Simulation summary

DFT-r2SCAN predicts that the V<sub>Si</sub>–Sn<sub>Si</sub> pair in α-quartz SiO<sub>2</sub> (charge state 0) has a Bader charge of O (one atom 1.2 Å from the defect's centre) of -0.10 e, a Bader charge of O (one atom 1.9 Å from the defect's centre, the lower in value of 2 sorts there) of -1.40 e, a Bader charge of O (one atom 1.9 Å from the defect's centre, the higher in value of 2 sorts there) of -0.77 e, a Bader charge of O (one atom 2.0 Å from the defect's centre) of -0.75 e, a Bader charge of O (one atom 2.7 Å from the defect's centre) of -1.44 e and a Bader charge of O (one atom 3.0 Å from the defect's centre) of -1.43 e.